Calculated properties

With DFT (r2SCAN), we obtain for Al4 Fe2 Y3 (space group P-1) an average Bader volume of Y of 16.5 Å³, an average Bader volume of Fe of 21.0 Å³ and an average Bader volume of Al of 20.3 Å³.